{"compound": "Cu4InAl", "space_group": "F-43m", "method": "r²SCAN", "interband ε2 at 3 eV": 9.7, "interband ε2 at 5 eV": 6.6}
{"compound": "Cu2PdIn", "space_group": "F-43m", "method": "r²SCAN", "interband ε2 at 3 eV": 4.3, "interband ε2 at 5 eV": 5.5}
{"compound": "Pt2PdB", "space_group": "Cmcm", "method": "r²SCAN", "interband ε2 at 0.5 eV": 85, "interband ε2 at 0.75 eV": 51, "interband ε2 at 1 eV": 39, "interband ε2 at 1.25 eV": 33, "interband ε2 at 1.5 eV": 27, "interband ε2 at 2 eV": 20}
{"compound": "Pt4NiTa", "space_group": "Cmmm", "method": "r²SCAN", "interband ε2 at 0.5 eV": 73, "interband ε2 at 0.75 eV": 34, "interband ε2 at 1 eV": 26, "interband ε2 at 1.25 eV": 30, "interband ε2 at 1.5 eV": 40, "interband ε2 at 2 eV": 34}